rutile TiO$_{2}$ with 2 Ti replaced by Al and 1 oxygen vacancy in a supercell of 8 formula units, lowest arrangement found, (001) film at -1% biaxial strain, space group Cm, the ideal rutile cell's axes a ≤ b
functional: LDA
remark: the same calculation in r2SCAN+rVV10 missed its lab check; r2SCAN+rVV10 missed a lab check of how strain shifts anatase's soft mode; undoped rutile TiO2 comes out much too soft
soft-mode frequency along a: 119 cm-1
soft-mode frequency along b: 119 cm-1
soft-mode frequency along c: 153 cm-1
soft-mode share of the ionic permittivity along a: 0.11
soft-mode share of the ionic permittivity along b: 0.11
soft-mode share of the ionic permittivity along c: 0.54

rutile-type TiO$_{2}$, (001) film strained 50% of the way to the lattice of IrO2, space group P42/mnm, the ideal rutile cell's axes a ≤ b
functional: PBEsol
remark: the same calculation in r2SCAN+rVV10 missed its lab check; r2SCAN+rVV10 missed a lab check of how strain shifts anatase's soft mode; undoped rutile TiO2 comes out much too soft
soft-mode frequency along a: 115 cm-1
soft-mode frequency along b: 115 cm-1
soft-mode frequency along c: 92 cm-1
soft-mode share of the ionic permittivity along a: 0.98
soft-mode share of the ionic permittivity along b: 0.98
soft-mode share of the ionic permittivity along c: 1

Ruddlesden-Popper Ba3Zr2O7, (001) film at 0% biaxial strain, space group Cmcm, the ideal Ruddlesden-Popper cell's axes a ≤ b
functional: LDA
remark: the same calculation in r2SCAN+rVV10 missed its lab check; functionals give different space groups; r2SCAN+rVV10 missed a lab check of how strain shifts anatase's soft mode
soft-mode frequency along a: 97 cm-1
soft-mode frequency along b: 97 cm-1
soft-mode frequency along c: 146 cm-1
soft-mode share of the ionic permittivity along a: 0.39
soft-mode share of the ionic permittivity along b: 0.39
soft-mode share of the ionic permittivity along c: 0.39

rutile TiO2 with 1 Sn for Ti in 8 formula units, (001) film at +2% biaxial strain, space group P1, the ideal rutile cell's axes a ≤ b
functional: r²SCAN+rVV10
remark: this method missed its lab check; functionals disagree on whether it's polar; the cell is polar, so this may be a frozen ferroelectric's response; r2SCAN+rVV10 missed a lab check of how strain shifts anatase's soft mode; undoped rutile TiO2 comes out much too soft
soft-mode frequency along a: 35 cm-1
soft-mode frequency along b: 35 cm-1
soft-mode frequency along c: 95 cm-1
soft-mode share of the ionic permittivity along a: 0.51
soft-mode share of the ionic permittivity along b: 0.61
soft-mode share of the ionic permittivity along c: 0.53

rutile TiO2 with 2 Al for Ti and 1 O vacancy in 8 formula units, lowest arrangement found, (101) film clamped to the lattice of SnO2, space group P1, the ideal rutile cell's axes
functional: PBEsol
remark: the same calculation in r2SCAN+rVV10 missed its lab check; the cell is polar, so this may be a frozen ferroelectric's response; r2SCAN+rVV10 missed a lab check of how strain shifts anatase's soft mode; undoped rutile TiO2 comes out much too soft
soft-mode frequency along a: 114 cm-1
soft-mode frequency along b: 114 cm-1
soft-mode frequency along c: 112 cm-1
soft-mode share of the ionic permittivity along a: 0.13
soft-mode share of the ionic permittivity along b: 0.23
soft-mode share of the ionic permittivity along c: 0.14

perovskite BaTiO3 with 6 Hf for Ti in 8 formula units, one quasi-random cell, stress-free, space group Pmc21, pseudocubic axes a ≤ b ≤ c
functional: LDA
remark: the same calculation in r2SCAN+rVV10 missed its lab check; the cell is polar, so this may be a frozen ferroelectric's response; its symmetry isn't settled
soft-mode frequency along a: 89 cm-1
soft-mode frequency along b: 97 cm-1
soft-mode frequency along c: 117 cm-1
soft-mode share of the ionic permittivity along a: 0.11
soft-mode share of the ionic permittivity along b: 0.17
soft-mode share of the ionic permittivity along c: 0.27

perovskite SrTiO$_{3}$:Ge (1 Ge_Ti per 4 f.u.), stress-free, space group P4/m, pseudocubic axes a ≤ b ≤ c
functional: r²SCAN+rVV10
remark: this method missed its lab check; omits the quantum motion that keeps real SrTiO3 non-polar
soft-mode frequency along a: 100 cm-1
soft-mode frequency along b: 100 cm-1
soft-mode frequency along c: 122 cm-1
soft-mode share of the ionic permittivity along a: 0.80
soft-mode share of the ionic permittivity along b: 0.80
soft-mode share of the ionic permittivity along c: 0.80

rutile cell of 8 TiO$_{2}$ formula units with 1 Ti replaced with Al and 1 H inserted interstitially, lowest arrangement found, (101) film clamped to the lattice of IrO2, space group P1, the ideal rutile cell's axes
functional: r²SCAN+rVV10
remark: this method missed its lab check; for one orientation of the dopants; the cell is polar, so this may be a frozen ferroelectric's response; r2SCAN+rVV10 missed a lab check of how strain shifts anatase's soft mode; undoped rutile TiO2 comes out much too soft
soft-mode frequency along a: 54 cm-1
soft-mode frequency along b: 54 cm-1
soft-mode frequency along c: 109 cm-1
soft-mode share of the ionic permittivity along a: 0.29
soft-mode share of the ionic permittivity along b: 0.22
soft-mode share of the ionic permittivity along c: 0.21